compound  space group  method  magnetization M [μB per atom]
ScNbMnFe  F-43m  vdW-DF-cx  0.1